compound; space group; case; method; remark; result
Ca₃TaO₆; R3̄; neutral interstitial O, 40-atom simulation cell, with respect to the elemental phases; r2SCAN; -; E_f -0.86 eV
ordered W₀.₂₅Mo₀.₇₅; Pm3̄n; neutral W antisite on the Mo site, W-rich limit, 32-atom supercell; PBEsol; -; E_f 0.11 eV
IrPt₃Sb₈; R3̄; (0001) face, 7.5-Å-thick slab; vdW-DF2; -; work function φ 4.53 eV
Co₃Pd; P6₃/mmc; -; MEAM (force field); without LO-TO splitting; highest optical phonon frequency at Γ 332 cm⁻¹